Computed values

ordered AlAs0.5Sb0.5 in P-4m2, (001) in-plane biaxial strain of +1% / GW (G₀W₀@PBE) / calculated band gap 1.4 eV